Computed values

iron orthotantalate (I-4m2), (001) in-plane biaxial strain of -3.6% by HSE06 -> highest zone-center phonon frequency of the computed cell 1033 cm-1, energy difference ΔE with respect to the unstrained lattice 32.67 meV/atom, average in-plane stress (tensile positive) -11.54 GPa
alpha-BaZrP2O8 (C2/m) by HSE06 -> highest zone-center phonon frequency of the computed cell 1213 cm-1